Calculated properties

When HfMoN2 in P-6m2 (-4.5% biaxial strain in the (0001) plane) is calculated with DFT (r2SCAN), the wavenumber of the lowest-lying optical phonon at the Brillouin zone centre (negative if imaginary) is -135.8 cm^-1. We ran DFT (PBE) on Mo3B in Cmcm and found that its wavenumber of the lowest-lying optical phonon at the Brillouin zone centre (negative if imaginary) is 141.1 cm^-1. When WGa₃ in #139 is calculated with DFT (PBEsol), the wavenumber of the lowest-lying optical phonon at the Brillouin zone centre (negative if imaginary) is 109.0 cm^-1. We ran r2SCAN+rVV10 on SnPbO₂ in #99 (-4.5% biaxial strain in the (001) plane, other dimensions held) and found that its wavenumber of the lowest-lying optical phonon at the Brillouin zone centre (negative if imaginary) is 110.3 cm^-1.